First-principles data

Sr2PtO4 (Cmmm)
functional: SG4
remark: without LO-TO splitting
highest zone-center phonon: 525 cm-1

Sc2B (P-3m1), lattice parameters set to Sc2C values
functional: HSE06+D3(BJ)
density of states within about 0.2 eV of the Fermi level: 0.841 states/eV per atom
mean Fermi velocity: 3.369 10⁵ m/s